Calculated properties

With harmonic transition-state theory on rev-vdW-DF2, we obtain for the surface reaction SiH2I2_ad → SiHI2_ad + H_ad on Si-terminated TaSi2(10-12) in the presence of 15.7 coadsorbed F per nm² (A = 1.53 nm²) (remark: this method missed its lab check on clean surfaces' barriers; the surface itself rearranges; it may split as it lands; the layer has a lower arrangement that the search missed; the layer rearranges into a lower form than its reference; the search may have missed a lower arrangement of the layer; may include a further rebuilding of the surface) a log10(k1/s⁻¹), forward step, T = 200 °C of 0.0, a log10(k1/s⁻¹), forward step, T = 300 °C of 2.1 and a log10(k1/s⁻¹), forward step, T = 400 °C of 3.6. With r2SCAN+rVV10, we obtain for a Cl atom (bonded to Si, and to Ir of the surface) of intact adsorbed SiCl2 on (111) surface of iridium with 25% of its fcc hollows occupied by oxygen in a 2×2 superstructure (θ = 0.98 nm⁻²) (remark: a bond of the surface opens) a Cl–Si bond length of 2.19 Å, a Cl(adsorbate)-Ir(surface) bond distance of 2.46 Å and a vertical position with respect to the top non-H surface atom prior to adsorption of 1.3 Å. Calculations on cubic SrTiO3 (Pm-3m) with Si/(Si+Ti) = 6.25% (1.0×10²¹ cm⁻³) (neutral dopants in a periodic supercell, undoped r2SCAN lattice parameters, without SOC) with LAK on r2SCAN geometries (remark: not checked against measurements) yield a ΔE on doping of the lowest split VBM level of -0.041 eV, a spectral weight of the lowest VBM-derived level of 14 %, a dopant-induced energy shift of the second-lowest-lying state split from the valence-band edge of 0.080 eV and a spectral weight of the second-lowest VBM-derived level of 84 %. Calculations on a •C≡Si3 center with Cl added close to the interface of Al2O3 with (0001)-oriented 4H-SiC (1.0 Å deep in 4H-SiC, interface 2, C-face (000-1) 4H-SiC/Al2O3) with HSE (remark: one site in one model; the site was built around H, so may be tight; a lower structure may be missing; includes a wider rearrangement of the stack; not checked against measurements) yield a binding energy of Cl relative to a free Cl atom (positive if bound), charge state 0 before and after binding of 2.41 eV and a BE vs. free Cl atom (EF at 4H-SiC VB edge, positive = bound) of 2.41 eV. Calculations on a t-Hf0.5Zr0.5O2 (101) slab in vacuum (P42/nmc, 6 cation layers) (indexed on a 3.6 × 3.6 × 5.2 Å cell, Hf and Zr in alternate planes, bare, doped with 1 La for Hf and 1 F for O per 45 Å² cell, dopants in the second cation layer) with PBEsol on r2SCAN+rVV10 geometries (remark: the same calculation in r2SCAN+rVV10 missed its lab check; includes a move of the F to the surface; the doped film is only metastable with the dopants in the middle) yield a relative energy of La at this site vs. the film center (negative if more stable here) of -0.286 eV per La. Calculations on vacancy-mediated Cr diffusion in Ni3Si [Pm-3m, cubic] (substituting for Ni, as a complex with a vacant Ni site) with RPBE on r2SCAN geometries (remark: not checked against measurements; an upper bound; activation energies built on it missed their lab check) yield an Em (3D) of 0.84 eV and a peak energy of the highest impurity–vacancy exchange step, measured from the most strongly bound impurity–vacancy pair of 0.67 eV. Calculations on OH on Rh(211) in the presence of preadsorbed acac (1.7 ligands/nm²) (1.78 nm² cell, acac: acetylacetonate) with rev-vdW-DF2 (remark: this method missed its lab check on clean surfaces) yield a ΔE_form (ref. H2O(g) and H2(g)) of -0.56 eV. Calculations on perovskite BaTiO3 with 2 Er for Ti and 1 O vacancy in 8 formula units (lowest arrangement found, stress-free, space group P1, pseudocubic axes a ≤ b ≤ c) with PBEsol on r2SCAN+rVV10 geometries (remark: not checked against measurements) yield an average BEC of Ti along a of 5.47 e, an average Born effective charge of Ti along the b axis of 5.47 e, an average Born effective charge of Ti along the c axis of 4.87 e, an average BEC of O along a of -2.78 e, an average Born effective charge of O along the b axis of -2.79 e and an average Born effective charge of O along the c axis of -2.69 e. Calculations on the Rh_Mg defect in CdMg3Te4 [P-43m, cubic] (ordered alloy, under the most favorable growth conditions for the defect, Δμ_Rh = -0.04 eV and Δμ_Mg = -1.28 eV relative to the elemental phases) with r2SCAN+rVV10 with HSE06 band edges (remark: the defect may not keep this charge in a larger cell; an unsure finite-size correction; not checked against measurements) yield a ΔEf(q = +3) with the Fermi energy at the VBM of 1.62 eV. Calculations on an O atom (bonded to 1 In and 3 Ga; 3.47 Å from the defect) at interstitial H (charge +1; as a hydroxyl; nearest metals Ga at 2.4 Å, In at 2.6 Å, In at 2.7 Å, Zn at 2.8 Å and In at 3.0 Å) in amorphous indium gallium zinc oxide with an atomic ratio of In:Ga:Zn = 3:1:1 with LAK on r2SCAN geometries (remark: such values missed their lab check; a learned potential made the glass) yield a ¹⁷O QCC (C_Q) of -2.74 MHz. Calculations on TiI4/SiH3N(CH3)2 thermal ALD of Ti5Si3 (TiI4 dosed first) on Si/Ti-terminated Ti5Si3(0001) (doses: 10 Pa for 2 s then 100 Pa for 10 s, with 5 s purges) with a mean-field microkinetic model on r2SCAN+rVV10//rev-vdW-DF2 (worse than guessing on published processes) (remark: this model missed its lab check; no growth of Ti5Si3, with solid Si3N4 favoured; that may be false, as this functional puts deposition too far uphill) yield a net Si atom uptake per ALD cycle at 300 °C of 0.00 atoms/nm² and a net Ti atom uptake per ALD cycle at 300 °C of 0.00 atoms/nm². Calculations on SiH3N(CH3)2* → SiH2N(CH3)2* + H* on CoSi(100) (Co/Si-terminated) with 2.6 nm⁻² of preadsorbed acetylacetonate (1.56 nm² cell, acac: acetylacetonate) with harmonic transition-state theory on r2SCAN+rVV10//rev-vdW-DF2 (remark: the same calculation in rev-vdW-DF2 missed its lab check on clean surfaces' barriers; the energy of spin polarization is rev-vdW-DF2's; any barrier to entering the layer is left out; the slab's lower magnetic state isn't used; may be too fast, as any rise to the separated fragments isn't counted) yield a base-10 logarithm of the reaction probability per incident gas molecule at 300 °C, if not blocked by the layer of -2.3. With r2SCAN+rVV10, we obtain for a surface N atom (bonded to 3 Ti, and to Al of the adsorbate; level with the adsorbate-free surface's top heavy atom) beside the adsorbed product of the step N-H* + AlCl3 → N-AlCl2* + HCl on NH-terminated TiN(111) (1 ML of NH on the sites of the next N layer) (θ = 1.08 nm⁻²) (remark: an idealized termination; the product may have lower forms) a minimum bond distance r_min(N–Ti) of 1.97 Å, a distance from N to its farthest bonded Ti neighbor of 2.07 Å and a surface–adsorbate N–Al bond length of 1.86 Å. With rev-vdW-DF2//r2SCAN+rVV10, we obtain for the etch step (*O)2SiF2 + H2O(g) → (*O)SiF2(OH) + *OH (H2O breaking the Si-O back bond; once the site has reacted with 1 HF) on amorphous SiO2 with 1.4 free OH per nm² (at the Si that starts bonded to F at 1.58, F at 1.58, O at 1.59 and O at 1.61 Å, whose 1.61 Å bond breaks, 1.45 nm² cell) (remark: r2SCAN+rVV10 missed its lab check on barriers; one patch of a glass that a learned potential made; one site of one small amorphous model; the surface is metastable, as it has a lower form) an activation energy from the adsorbed state of 1.11 eV, an ETS (relative to separated reactants) of 0.67 eV, a reverse barrier height of 1.50 eV and an Ea,overall (largest value of later-state energy minus earlier-state energy) of 1.11 eV. Calculations on N on O's site next to Zn on Sn's site in rutile SnO2 [P42/mnm] (charge +3, C1 symmetry, local vibrational mode: the 3rd highest of 3) with r²SCAN (remark: may lie within the host's longitudinal optical band) yield a fractional contribution to the kinetic energy of the mode from one oxygen atom located 1.26 Å from the defect nitrogen of 0.43, a fractional contribution to the kinetic energy of the mode from one oxygen atom located 1.27 Å from the defect nitrogen of 0.41 and a mode kinetic energy fraction on the defect N of 0.15. With r²SCAN, we obtain for the V_Ge defect in argutite (GeO2) (total spin moment of 2 μB in the -2 charge state and 1 μB in the -3 charge state) (remark: this method missed its lab check) an ε(2-/3-) − Ev of 0.87 eV and an Ec − ε(2-/3-) of 1.63 eV. With HSE, we obtain for Ru on Ti's site in rutile TiO2 [P42/mnm] (net spin 1 μB at charge +3 and 2 μB at charge +2) (remark: depends on the cell's size; the host also self-traps holes; such energies were too low in their lab check) an E_opt (vertical), hole photoionization to the valence band from charge +3 of 1.24 eV. Calculations on an O atom (bonded to 2 In and 2 Zn; 3.32 Å from the defect) at interstitial H (charge +1; as a hydroxyl; nearest metals Zn at 2.5 Å, In at 2.7 Å, Zn at 2.7 Å, In at 2.8 Å and In at 3.5 Å) in amorphous indium gallium zinc oxide with an atomic ratio of In:Ga:Zn = 2:1:2 with LAK on r2SCAN geometries (remark: such values missed their lab check; a learned potential made the glass; includes a lasting rearrangement of the glass) yield a ¹⁷O QCC (C_Q) of 1.19 MHz. Calculations on a Si vacancy near the HfSiO4/Si(001) interface (on the Si side, 1.8 Å from interface 1 (HfSiO4 on the top (001) face of Si), site with 4 Si nearest neighbors) with r²SCAN (remark: one site in one model; one charge is only metastable; a nearby site is lower; a lower state of another sort isn't counted; the defect moves or rebonds away from this site; the same calculation in HSE06 missed its lab check) yield a thermodynamic charge-state transition energy (+2/+1) from the top of the silicon valence band of -0.19 eV. With PBEsol on rescaled r2SCAN geometries, we obtain for a freestanding 2.2 nm thick membrane with (0001) surface orientation, made of NbSi2 [P6_222, hexagonal] (thickness of 10 atomic planes) (remark: not checked against measurements) an energy per atom relative to the bulk crystal at 0 K of 0.207 eV per atom and an excess energy per unit nominal surface area at 0 K of 2.51 J/m^2. With harmonic transition-state theory on optB88-vdW//rev-vdW-DF2, we obtain for the reaction SiBrI* → SiBr* + I* on Si/Ti-terminated C54-TiSi2(131) (axes a < b < c) (remark: the same calculation in rev-vdW-DF2 missed its lab check on barriers; a bond is so stretched that an adsorbate may be little more than its pieces; the saddle has no imaginary mode on a rigid slab; further bonds break past the saddle) a log10(k1/s⁻¹), forward step, T = 200 °C of 10.7, a log10(k1/s⁻¹), forward step, T = 300 °C of 11.3 and a log10(k1/s⁻¹), forward step, T = 400 °C of 11.7. With PBEsol ΔSCF on r2SCAN+rVV10 geometries, we obtain for a surface Si atom (bonded to 3 Ge, and to C of the adsorbate; 0.4 Å below the adsorbate-free surface's top heavy atom) beside reacted GaMe3 (split into C2H6Ga (on Ge) and CH3 (on Si)) on bare Si0.5Ge0.5(100) slab with surface dimers buckled in a p(2 × 2) pattern (θ = 0.82 nm⁻²) (remark: its lab check passed, but had no case like this; one random arrangement of the alloy; other products may be lower) a binding energy Eb of the silicon 2p3/2 level with respect to the vacuum level of the surface without adsorbates (calibrated to one measured line) of 104.39 eV and a Si 2p3/2 BE shift from the substrate signal of 0.09 eV. With ωB97M-V/SMD//B3LYP-D4, we obtain for the third transition state in the aqueous cleavage of the Ti-O bond of Ti(OH)3-OSi(OH)3 (a cluster model of a silicate of Ti) by H3PO4 (3 further explicit waters, etchant at 1 mol/L, a path on which the metal first binds the new group; at this point: H transfer) a Ti-O WBO (bond to leaving group) of 0.49, a partial charge on the central Ti from IAO population analysis of 1.48 e and a leaving O atom charge (IAO) of -0.89 e. With r²SCAN, we obtain for the Al_Ge–C_Ge center in diamond-cubic Ge [Fd-3m, cubic] (ground-state configuration in each charge state) a one third of the trace of the isotropic elastic dipole tensor, Tr(P)/3, in the -1 charge state with the Fermi energy at the valence-band edge (positive if the defect expands the lattice) of -11.8 eV. Calculations on the oxygen-vacancy–hydrogen complex near the interface of o-Hf0.5Zr0.5O2(100) grown on a-SiO2 (1.8 Å deep in the o-phase Hf0.5Zr0.5O2, relative to interface 2) with HISS (remark: one site in one model; a metastable level in HSE06; the same calculation in HSE06 missed its lab check) yield a position of the +1/0 level above the valence-band top of orthorhombic Hf0.5Zr0.5O2 of 5.54 eV and a position of the 0/-1 level above the valence-band top of orthorhombic Hf0.5Zr0.5O2 of 5.67 eV. Calculations on an O atom (of a hydroxyl; neighbours Ga at 1.89 Å (which has 4 O), Ga at 1.92 Å (5 O); H at 0.972 Å; 0.97 Å from the defect) at interstitial H (charge -1; as a hydroxyl; nearest metals Ga at 2.6 Å, Ga at 2.6 Å, Ga at 2.8 Å, Ga at 3.4 Å and Zn at 3.4 Å) in amorphous In-Ga-Zn oxide (In:Ga:Zn = 2:3:1) with LAK on r2SCAN geometries (remark: such values missed their lab check; a learned potential made the glass; it may ionize in a larger cell; metals trap two of the electrons, and in HSE06 such forms are almost never as stable as charge +1) yield a ¹⁷O QCC (C_Q) of 7.83 MHz and a ηQ of 0.59. With r²SCAN, we obtain for an O atom (bonded to 2 Ga and 1 Zn; 2.95 Å from the defect) at an O vacancy holding two H (charge 0; as two H on metals; the missing O was bonded to 2 Ga and 1 Zn; nearest metals Ga at 1.7 Å, Ga at 1.9 Å, Zn at 2.0 Å, Zn at 3.0 Å and Ga at 3.1 Å) in amorphous gallium-zinc oxide (2:1 Ga:Zn) (remark: such values missed their lab check; a learned potential made the glass) a ¹⁷O QCC (C_Q) of 5.36 MHz and a ηQ of 0.79. Calculations on the N_O–V_O center in hexagonal La2O3 [P-3m1, trigonal] (charge -1, at a 4-fold site of O and a 6-fold site of O, Cs symmetry, atom: the defect's N, with 4 La as neighbours) with r²SCAN yield an on-site force constant along the stiffest axis (all other atoms fixed) of 12.1 eV/Å², an on-site force constant along the intermediate principal axis (all other atoms fixed) of 11.5 eV/Å² and a lowest eigenvalue of the single-atom Hessian (all other atoms frozen) of 8.75 eV/Å². Calculations on an ordered monolayer of the aminosilane C10H17NSi (O-H* + R-SiMe2(NMe2) → O-SiMe2R* + HNMe2, R = phenyl) on Si(111), with one OH on each top Si atom with rev-vdW-DF2 (remark: not checked against measurements; a small difference, which magnifies errors; at one density or more, includes a rearrangement of the surface) yield a differential reaction energy per molecule from 2.61 to 3.13 molecules/nm² (negative = favorable) of 0.9 eV. Calculations on C on O's site next to Ca on Hf's site in monoclinic HfO2 [P21/c] (charge -1, spin 1/2, on the O site with 3 Hf at a mean 2.08 Å, about C1 symmetry, nucleus: O with 3 Hf at 2.04 to 2.14 Å, 2.72 Å from the atom with the most spin) with r2SCAN on HSE06 geometries (remark: the sign means little, as η is near 1) yield a ¹⁷O CQ of -0.59 MHz. Calculations on the reaction Ti(CH3)Cl3(g) → 1/4 TiC(s) + 3/4 TiCl4(g) + 3/4 CH4(g) with rev-vdW-DF2 (remark: this method missed its lab check, putting depositions too far uphill) yield an electronic contribution to the reaction energy of -0.89 eV, a ΔG at 200 °C with each gas at 1 bar of -1.03 eV, a ΔG at 300 °C with each gas at 1 bar of -1.05 eV and a ΔG at 400 °C with each gas at 1 bar of -1.08 eV. With harmonic transition-state theory on RPBE//rev-vdW-DF2, we obtain for Hf(NH2)Cl4(ad) → Hf(HCl)(NH)Cl3(ad) on HfN(100) (Hf/N-terminated) (remark: no saddle was found on the path) a log10(k1/s⁻¹), forward step, T = 200 °C of -3.5, a log10(k1/s⁻¹), forward step, T = 300 °C of -0.3 and a log10(k1/s⁻¹), forward step, T = 400 °C of 2.0.